Computed values

SnO2 (space group R32)
functional: MACE-MPA-0 (machine-learned potential)
ΔH<sub>f</sub>: -1.45 eV per atom
experiment: SnO2 (tetragonal, P42/mnm): formation enthalpy = -580.7 kJ/mol (298 K)

Cd5S2Se2Te (space group R3m)
functional: PET-OMat-S+D3(BJ) (machine-learned potential)
C44: 10.63 GPa

Li3Al2Bi2 (space group C2/m), +2% biaxial strain in the (010) plane
functional: PBEsol
lattice constant a: 17.00 Å
unit cell dimension b: 4.487 Å
c lattice constant: 4.450 Å
mass per unit volume: 4.954 g/cm^3
average nearest-neighbor distance: 2.832 Å
minimum distance from Bi to its nearest neighbors: 2.799 Å

Sr<sub>2</sub>ZrRuO<sub>6</sub> (space group P4/mbm, #127)
functional: PBE
mass per unit volume: 5.804 g/cm^3
average nearest-neighbor distance: 2.152 Å
lattice constant a: 5.675 Å
c lattice constant: 8.234 Å

TiTaCo<sub>2</sub> (space group P4/mmm, #123)
functional: PBE
direction-averaged ρλ: 9.843 10⁻¹⁶ Ω m²
resistivity–mean free path product in the basal plane: 8.207 10⁻¹⁶ Ω m²
ρλ along the c-axis: 16.37 10⁻¹⁶ Ω m²
ν<sub>H</sub>: 0.343
longitudinal wave speed c<sub>L</sub> in a polycrystal: 5.311 km/s
shear sound speed (polycrystalline): 2.595 km/s

InAl<sub>2</sub>As<sub>2</sub>P (space group P3m1, #156)
functional: PBE
remark: doubtful: it includes the strain energy of another functional's geometry
ΔH<sub>f</sub>: -0.39 eV per atom

Zn2NiO3 (space group P-3m1)
functional: r²SCAN+rVV10
highest spin magnetic moment among all atomic sites: 1.630 μB

HfSeTe (space group P3m1, #156)
functional: PET-OMat-S (machine-learned potential)
remark: doubtful: it includes the strain energy of another functional's geometry
ΔH<sub>f</sub>: -1.06 eV per atom